DFT results

| Crystal | Case | Method | Remark | Result |
|---|---|---|---|---|
| amorphous InGaZnO₄ | O atom (neighbours Ga at 2.03 Å (which has 5 O), In at 2.04 Å (4 O), In at 2.22 Å (6 O); 2.34 Å from the defect) at an O vacancy (charge +2; the missing O was bonded to 2 In and 1 Ga; nearest metals In at 2.3 Å, In at 2.5 Å, Ga at 3.0 Å, In at 3.2 Å and Ga at 3.4 Å) | HSE06 on r2SCAN geometries | such values missed their lab check; a learned potential made the glass | quadrupole coupling C_Q of ¹⁷O 4.81 MHz; field-gradient asymmetry η 0.71 |
| amorphous In-Zn oxide (In:Zn = 1:3) | O atom (bonded to 1 In and 3 Zn; to 1 In and 4 Zn without the defect; 3.90 Å from the defect) at interstitial H (charge -1; as H on metal; nearest metals Zn at 1.6 Å, Zn at 1.9 Å, In at 2.7 Å, Zn at 2.9 Å and Zn at 2.9 Å) | r2SCAN | such values missed their lab check; a learned potential made the glass; usually not the lowest form at this charge; includes a lasting rearrangement of the glass | quadrupole coupling C_Q of ¹⁷O 2.80 MHz; field-gradient asymmetry η 0.46 |
| amorphous In-Zn oxide (In:Zn = 2:1) | O atom (bonded to 3 In at 2.07 to 2.15 Å), defect-free, quenched sample 1 | r2SCAN with semicore states | such values missed their lab check; a learned potential made the glass | quadrupole coupling C_Q of ¹⁷O 2.72 MHz |
| non-crystalline In–Ga–Zn oxide with [In]:[Ga]:[Zn] = 1:1:2 | O atom (bonded to 1 In and 3 Zn; 3.82 Å from the defect) at interstitial H (charge -1; as H on metal; nearest metals In at 1.8 Å, In at 2.0 Å, In at 2.9 Å, Zn at 3.0 Å and Zn at 3.0 Å) | LAK on r2SCAN geometries | such values missed their lab check; a learned potential made the glass; usually not the lowest form at this charge; includes a lasting rearrangement of the glass | quadrupole coupling C_Q of ¹⁷O -3.78 MHz |